Computed values

Calculations on (1-ethyl-1,4-cyclohexadiene)(ethylbenzene)ruthenium adsorbed on a full inhibitor layer of acetic acid (bound by AcOH + OH* → C2H3O2* + H2O; 3.4 per nm²), less one molecule per cell, on amorphous SiO2 with 4.1 OH per nm² (1.45 nm² cell) with optB88-vdW//r2SCAN+rVV10 (remark: not checked against measurements; crowded by its periodic images; one patch of a glass that a learned potential made; the slab has a lower form) yield an E_ads of the molecule (negative = bound) of -1.16 eV. Calculations on beta-strontium disilicide (r2SCAN structure) with HSE06 + Boltzmann transport with a constant mean free path (remark: the same calculation in r2SCAN missed its lab check; a component's sign depends on the scattering that is assumed) yield an ordinary RH at 295 K (H ∥ a, low-field limit, negative if electron-like) of 1.97 ×10⁻¹⁰ m³/C, an ordinary Hall coefficient R0 in the low-field limit (T = 295 K, H ∥ c, negative for electrons) of -0.702 ×10⁻¹⁰ m³/C and a direction-averaged ordinary low-field Hall coefficient RH at 295 K (negative for electrons) of 1.08 ×10⁻¹⁰ m³/C. Calculations on the breaking of the Si-N bond in a cluster model of SiCN, Si(NH2)3-NHSi(CH3)3, by HF with H3O⁺ participation in the aqueous phase (3 further explicit waters, etchant at 1 mol/L, its parts already together, a second alternative to the lowest path found, associative path) with LC-ωPBE-D3(BJ)/SMD//B3LYP-D4 (remark: this method missed its lab check; ωB97M-V's Si-N barriers are far below those from measured etch rates) yield an effective activation Gibbs energy at 25 °C (maximum rise above the lowest preceding minimum, reactants included) of 53.4 kJ/mol. With rev-vdW-DF2, we obtain for the surface step NH3* + O* → NH2* + OH* on the Al/Rh-terminated (110) face of RhAl (remark: this method missed its lab check) a transition-state energy relative to the separately adsorbed reactants of 0.83 eV.